First-principles data

a vacant Ga site holding 3 added H near the interface between amorphous SiO2 and the amorphous InGaZnO4 beneath it (distance from interface 1 into the amorphous InGaZnO4: 2.6 Å) was studied in HISS (remark: one site in one model; includes a wider rearrangement of the stack; the same calculation in HSE06 missed its lab check), where its transition level above valence band of amorphous InGaZnO4 (+2/0) equals 1.39 eV. C on O's site with added F near the interface of amorphous Al2O3 on amorphous InGaZnO4 (2.8 Å into the amorphous InGaZnO4 from interface 1) was studied in TASK (remark: one site in one model; the glass itself may hold the carrier; includes a wider rearrangement of the stack; an unsure charge correction; the same calculation in HSE06 missed its lab check), where its transition level above valence band of amorphous InGaZnO4 (+5/+3) equals 1.79 eV.